Simulation summary

compound & symmetry & case & method & remark & mean electron effective mass [m_e] \\
\hline
ordered AuBr$_{0.5}$I$_{0.5}$ & P4$_{2}$cm, No. 101 & 2D slab, layer number N = 1 & TASK & - & 1.36 \\
ordered In$_{0.25}$Al$_{0.75}$As$_{0.5}$Sb$_{0.5}$ & Cm, No. 8 & - & GGA-PBEsol & - & 0.10 \\
PtSnTiSe$_{6}$ & P312, No. 149 & - & HISS+SOC & - & 0.70 \\
Co$_{2}$Cs$_{4}$Se$_{3}$SF$_{2}$ & Cm, No. 8 & - & r2SCAN+rVV10 & doubtful & 1.21 \\